We ran DD-PBE0 on HSE06 geometries on a Si–W defect pair (SiHf–WHf) in baddeleyite-type HfO2 (charge +1, spin 1/2, about C1 symmetry, nucleus: O with 1 W at 2.00 Å and 2 Hf at 2.07 to 2.15 Å, 2.0 Å from the atom with the most spin) and found that its ¹⁷O isotropic hyperfine coupling constant is 1.40 MHz, its electron–nuclear dipolar coupling constant T for ¹⁷O (A∥ = A_iso + 2T) is -5.56 MHz, its ¹⁷O C_Q is -3.07 MHz and its atomic spin population (Voronoi partitioning) is 0.042 electrons.
We ran r2SCAN on HSE06 geometries on a C–Ca defect pair (CAl–CaAl) in corundum (Al2O3) (charge -3, spin 1/2, about C1 symmetry, nucleus: O with 4 Al at 1.85 to 1.99 Å, 2.39 Å from the atom with the most spin) (remark: in a test radical the isotropic part was over 25% off the all-electron value) and found that its ¹⁷O isotropic hyperfine coupling constant is -22.7 MHz and its electron–nuclear dipolar coupling constant T for ¹⁷O (A∥ = A_iso + 2T) is -5.42 MHz.
We ran r2SCAN on HSE06 geometries on P on Si's site next to Ti on Hf's site in HfSiO4 (I41/amd) (charge -3, spin 1, about C1 symmetry, nucleus: O with 1 Si at 1.61 Å, 1 Hf at 2.06 Å and 1 Ti at 2.24 Å, 2.24 Å from the atom with the most spin) (remark: in a test radical the isotropic part was over 25% off the all-electron value) and found that its ¹⁷O isotropic hyperfine coupling constant is -4.40 MHz and its electron–nuclear dipolar coupling constant T for ¹⁷O (A∥ = A_iso + 2T) is -0.79 MHz.
We ran PBEsol on HSE06 geometries on P on Si's site next to Y on Zr's site in ZrSiO4 (I41/amd) (charge +1, spin 1/2, about Cs symmetry, nucleus: O with 1 Si at 1.63 Å and 2 Zr at 2.15 to 2.27 Å, 2.72 Å from the atom with the most spin, mean of 2 alike) and found that its ¹⁷O isotropic hyperfine coupling constant is -2.55 MHz, its electron–nuclear dipolar coupling constant T for ¹⁷O (A∥ = A_iso + 2T) is -7.48 MHz, its ¹⁷O C_Q is -2.29 MHz and its atomic spin population (Voronoi partitioning) is 0.047 electrons.
We ran DD-PBE0 on HSE06 geometries on a Sc–vacancy defect pair (ScHf–VO) in ordered Hf0.5Zr0.5O2 (No. 7) (polar orthorhombic phase, Hf and Zr in alternate (001) planes, charge 0, spin 1/2, on the O site with 2 Hf and 1 Zr at a mean 2.11 Å, about C1 symmetry, nucleus: O with 2 Zr at 2.05 to 2.16 Å and 1 Hf at 2.10 Å, 4.84 Å from the atom with the most spin) and found that its ¹⁷O isotropic hyperfine coupling constant is -8.73 MHz, its electron–nuclear dipolar coupling constant T for ¹⁷O (A∥ = A_iso + 2T) is -2.96 MHz, its ¹⁷O C_Q is 1.29 MHz and its atomic spin population (Voronoi partitioning) is 0.040 electrons.
We ran HSE06 hybrid DFT on a C–Na defect pair (C_Si–Na_i) in low quartz (SiO2) (charge 0, spin 1/2, about C1 symmetry, nucleus: O with 1 C at 1.38 Å, 1 Si at 1.65 Å and 1 Na at 2.28 Å, 1.38 Å from the atom with the most spin) and found that its ¹⁷O isotropic hyperfine coupling constant is -12.1 MHz, its electron–nuclear dipolar coupling constant T for ¹⁷O (A∥ = A_iso + 2T) is -15.2 MHz, its ¹⁷O C_Q is -9.02 MHz, its asymmetry parameter of the electric-field-gradient (EFG) tensor is 0.52, its atomic spin population (Voronoi partitioning) is 0.079 electrons and its net s-electron spin within the atom's projector augmented-wave sphere is 0.002 electrons.
We ran r2SCAN on HSE06 geometries on a Ca–N defect pair (CaY–NO) in cubic Y2O3 (charge -1, spin 1/2, on the Y site with 6 O at a mean 2.28 Å, about C1 symmetry, nucleus: O with 3 Y at 2.21 to 2.29 Å and 1 Ca at 2.38 Å, 3.1 Å from the atom with the most spin) (remark: in a test radical the isotropic part was over 25% off the all-electron value) and found that its ¹⁷O isotropic hyperfine coupling constant is -2.96 MHz and its electron–nuclear dipolar coupling constant T for ¹⁷O (A∥ = A_iso + 2T) is -2.37 MHz.
When a substitutional Co impurity at the Ti site (CoTi) in anatase (TiO2) (charge +2, spin 3/2, about C1 symmetry, nucleus: O with 1 Co at 1.85 Å and 2 Ti at 1.97 Å, 1.85 Å from the atom with the most spin) is calculated with HSE06 hybrid DFT (remark: a lower, rearranged state exists), the ¹⁷O isotropic hyperfine coupling constant is -2.00 MHz, the electron–nuclear dipolar coupling constant T for ¹⁷O (A∥ = A_iso + 2T) is 2.53 MHz, the ¹⁷O C_Q is -6.50 MHz, the asymmetry parameter of the electric-field-gradient (EFG) tensor is 0.33, the atomic spin population (Voronoi partitioning) is 0.021 electrons and the net s-electron spin within the atom's projector augmented-wave sphere is 0.001 electrons.
We ran HSE06 hybrid DFT on a substitutional Pt impurity at the Zr site (PtZr) in monoclinic ZrO2 (charge -3, spin 1/2, about C1 symmetry, nucleus: O with 2 Zr at 1.98 to 2.09 Å and 1 Pt at 2.02 Å, 2.02 Å from the atom with the most spin) (remark: this charge is never the stable one) and found that its ¹⁷O isotropic hyperfine coupling constant is -22.3 MHz, its electron–nuclear dipolar coupling constant T for ¹⁷O (A∥ = A_iso + 2T) is -2.47 MHz, its ¹⁷O C_Q is -3.65 MHz, its asymmetry parameter of the electric-field-gradient (EFG) tensor is 0.20, its atomic spin population (Voronoi partitioning) is 0.017 electrons and its net s-electron spin within the atom's projector augmented-wave sphere is 0.002 electrons.
We ran PBEsol on HSE06 geometries on an Ag–Li defect pair (AgZn–LiZn) in wurtzite ZnO (No. 186) (charge -1, spin 1/2, about Cs symmetry, nucleus: O with 3 Zn at 1.94 to 1.95 Å and 1 Ag at 2.31 Å, 2.31 Å from the atom with the most spin, mean of 2 alike) and found that its ¹⁷O isotropic hyperfine coupling constant is -18.8 MHz, its electron–nuclear dipolar coupling constant T for ¹⁷O (A∥ = A_iso + 2T) is -13.5 MHz and its atomic spin population (Voronoi partitioning) is 0.084 electrons.
We ran PBEsol on HSE06 geometries on a N–vacancy defect pair (NO–VMg) in rock-salt MgO (charge -1, spin 1, about C2v symmetry, nucleus: O with 5 Mg at 1.99 to 2.06 Å, 3.05 Å from the atom with the most spin, mean of 4 alike) and found that its ¹⁷O isotropic hyperfine coupling constant is -2.00 MHz, its electron–nuclear dipolar coupling constant T for ¹⁷O (A∥ = A_iso + 2T) is -3.68 MHz, its ¹⁷O C_Q is 0.99 MHz and its atomic spin population (Voronoi partitioning) is 0.044 electrons.
We ran r2SCAN on HSE06 geometries on a Fe–Ge defect pair (FeGa–GeGa) in monoclinic Ga2O3 (charge +1, spin 5/2, on the Ga site with 4 O at a mean 1.84 Å and the Ga site with 6 O at a mean 2.00 Å, about C1 symmetry, nucleus: O with 2 Ga at 1.84 Å and 1 Fe at 1.96 Å, 1.96 Å from the atom with the most spin) (remark: in a test radical the isotropic part was over 25% off the all-electron value) and found that its ¹⁷O isotropic hyperfine coupling constant is -17.9 MHz and its electron–nuclear dipolar coupling constant T for ¹⁷O (A∥ = A_iso + 2T) is -1.90 MHz.
When a substitutional Cr impurity at the Ti site (CrTi) in tetragonal SrTiO3 (No. 140) (charge 0, spin 1, about C1 symmetry, nucleus: O with 1 Ti at 1.90 Å, 1 Cr at 1.99 Å and 3 Sr at 2.68 to 2.77 Å, 1.99 Å from the atom with the most spin) is calculated with HSE06 hybrid DFT (remark: some of the distortion may be the host's own), the ¹⁷O isotropic hyperfine coupling constant is 1.93 MHz, the electron–nuclear dipolar coupling constant T for ¹⁷O (A∥ = A_iso + 2T) is -1.78 MHz, the ¹⁷O C_Q is -2.46 MHz, the asymmetry parameter of the electric-field-gradient (EFG) tensor is 0.21, the atomic spin population (Voronoi partitioning) is 0.001 electrons and the net s-electron spin within the atom's projector augmented-wave sphere is -0.001 electrons.
When a substitutional Ru impurity at the Ge site (RuGe) in rutile GeO2 (No. 136) (charge +1, spin 3/2, about D2h symmetry, nucleus: O with 3 Ge at 1.88 to 1.91 Å, 3.92 Å from the atom with the most spin, mean of 8 alike) is calculated with HSE06 hybrid DFT, the ¹⁷O isotropic hyperfine coupling constant is -0.47 MHz, the electron–nuclear dipolar coupling constant T for ¹⁷O (A∥ = A_iso + 2T) is -0.38 MHz, the ¹⁷O C_Q is 8.00 MHz, the asymmetry parameter of the electric-field-gradient (EFG) tensor is 0.11, the atomic spin population (Voronoi partitioning) is 0.004 electrons and the local p-channel spin population (PAW-sphere projection) is 0.003 electrons.
When an Y–H defect pair (Y_La–H_i) in hexagonal La2O3 (No. 164) (charge 0, spin 1/2, about Cs symmetry, nucleus: O with 4 La at 2.36 to 2.43 Å and 1 H at 2.46 Å, 2.46 Å from the atom with the most spin, mean of 2 alike) is calculated with r2SCAN on HSE06 geometries (remark: this charge is never the stable one; in a test radical the isotropic part was over 25% off the all-electron value), the ¹⁷O isotropic hyperfine coupling constant is -15.1 MHz and the electron–nuclear dipolar coupling constant T for ¹⁷O (A∥ = A_iso + 2T) is -11.0 MHz.